Calculations on the (100) surface of BaNd2CoO5 (Immm) (3.7 Å film) with PBEsol+SOC yield a DOS near E_F (about ±0.2 eV) of 1.143 states/eV per atom, a maximum local spin moment of 2.733 μB and a maximum absolute local orbital moment of 1.887 μB. Calculations on a thin (10-10)-oriented layer of intermetallic Pd2Ga2Al (~11 Å thick, indexed on the ordered crystal's axes, outermost Ga replaced by Zn) with HSEsol yield a DOS near E_F (about ±0.2 eV) of 0.350 states/eV per atom. With r2SCAN+D3(BJ)-ATM+SOC, we obtain for rhombohedral RhS2Te (R-3m) a DOS near E_F (about ±0.2 eV) of 0.288 states/eV per atom and a mean Fermi velocity ⟨v_F⟩ of 6.164 10⁵ m/s. With r²SCAN, we obtain for rhombohedral intermetallic AuAg4 (R-3m) a DOS near E_F (about ±0.2 eV) of 0.254 states/eV per atom. Calculations on tetragonal intermetallic VMo2 (001) (I4/mmm) (slab thickness = 4.6 Å) with LDA yield a DOS near E_F (about ±0.2 eV) of 2.238 states/eV per atom and a maximum local spin moment of 0.000 μB. With MS-PBEl, we obtain for tetragonal intermetallic LaAu2ZnAl (100) (I-4m2) (slab thickness = 8.4 Å) a DOS near E_F (about ±0.2 eV) of 0.672 states/eV per atom. Calculations on a thin (001)-oriented layer of CaPtH4 (calcium platinum hydride) (~10 Å thick, indexed on the ordered crystal's axes, outermost H replaced by Cl) with TM yield a DOS near E_F (about ±0.2 eV) of 0.265 states/eV per atom. With LDA, we obtain for a sheet of TiMo4S8Se2 (Cm) (2 layers) a DOS near E_F (about ±0.2 eV) of 0.308 states/eV per atom. Calculations on monoclinic intermetallic Ca4PdIn (010) (C2/c) (slab thickness = 13.8 Å) with r2SCAN+rVV10 yield a DOS near E_F (about ±0.2 eV) of 0.638 states/eV per atom. With GGA-PBEsol, we obtain for tetragonal intermetallic ZrTiCoPd (P4mm) a DOS near E_F (about ±0.2 eV) of 0.852 states/eV per atom, a mean Fermi velocity ⟨v_F⟩ of 2.894 10⁵ m/s, an isotropic shear modulus μ (Hill approximation) of 43.24 GPa, a Hill-averaged Young's modulus of 119.5 GPa, a second-order elastic constant C11 of 202.8 GPa and a second-order elastic constant C12 of 162.5 GPa. With LDA, we obtain for a (11-20)-oriented surface of trigonal Zr3MoAl2N2 (zirconium molybdenum aluminum nitride) (P3m1) (slab thickness = 7.9 Å) a DOS near E_F (about ±0.2 eV) of 0.589 states/eV per atom. With GGA-PBEsol, we obtain for a (11-20)-oriented surface of rhombohedral YSc2N (yttrium scandium nitride) (R-3m) (slab thickness = 9.7 Å) a DOS near E_F (about ±0.2 eV) of 1.022 states/eV per atom. With r²SCAN, we obtain for CaPdNiAl5 (Imm2) a DOS near E_F (about ±0.2 eV) of 0.317 states/eV per atom. With BEEF-vdW, we obtain for the (100) surface of Mg2Rh3In (Cmmm) (11.0 Å film) a DOS near E_F (about ±0.2 eV) of 0.515 states/eV per atom. Calculations on the (100) surface of ZrIn2Ga (I4/mmm) (8.2 Å film) with HSE yield a DOS near E_F (about ±0.2 eV) of 0.632 states/eV per atom. With GGA-PBEsol, we obtain for monoclinic intermetallic Mn3Fe4 (100) (C2/m) (slab thickness = 8.0 Å) a DOS near E_F (about ±0.2 eV) of 1.282 states/eV per atom, a DOS spin polarization near E_F of 41.51 % and a maximum local spin moment of 2.533 μB. With r²SCAN, we obtain for orthorhombic intermetallic BaGa2Al4 (100) (Cmmm) (slab thickness = 9.0 Å) (remark: doubtful) a DOS near E_F (about ±0.2 eV) of 0.385 states/eV per atom. With GGA-PBEsol, we obtain for a (110)-oriented surface of tetragonal Fe4Al3Si (iron aluminum silicide) (P4/mmm) (slab thickness = 7.9 Å) a DOS near E_F (about ±0.2 eV) of 0.952 states/eV per atom, a DOS spin polarization near E_F of -48.45 % and a maximum local spin moment of 1.976 μB. Calculations on tetragonal intermetallic Zr2AuAg (110) (P4/mmm) (slab thickness = 4.3 Å) with WC yield a DOS near E_F (about ±0.2 eV) of 1.756 states/eV per atom. Calculations on tetragonal intermetallic Ti2VSn (P4/mmm) with HSE03 yield a DOS near E_F (about ±0.2 eV) of 0.563 states/eV per atom and a mean Fermi velocity ⟨v_F⟩ of 4.038 10⁵ m/s. Calculations on monoclinic Cr2ZrS4 (chromium zirconium sulfide) (C2/m) with BEEF-vdW yield a DOS near E_F (about ±0.2 eV) of 0.402 states/eV per atom, a DOS spin polarization near E_F of 16.02 % and a maximum local spin moment of 2.787 μB. Calculations on a (100)-oriented surface of tetragonal Sc4TiN4 (scandium titanium nitride) (I4/m) (slab thickness = 10.4 Å) with r²SCAN yield a DOS near E_F (about ±0.2 eV) of 0.475 states/eV per atom. Calculations on a (010)-oriented surface of monoclinic Ba3Zn4Ge2 (barium zinc germanide) (C2/m) (slab thickness = 4.4 Å) with r²SCAN yield a DOS near E_F (about ±0.2 eV) of 0.398 states/eV per atom. Calculations on the (110) surface of La2PAs (P4/mmm) (12.1 Å film) with WC yield a DOS near E_F (about ±0.2 eV) of 0.060 states/eV per atom.